Q: What does DFT-LDA give for PtS2 [P-3m1] (+1% biaxial strain in the (0001) plane)?
A: The lowest zone-centre optic mode frequency (negative when imaginary) is 288.7 cm⁻¹.

Q: What does DFT (PBE) give for YSc2InN4 [I4/mmm] (-1.5% uniaxial strain along [110])?
A: The lowest zone-centre optic mode frequency (negative when imaginary) is 44.00 cm⁻¹.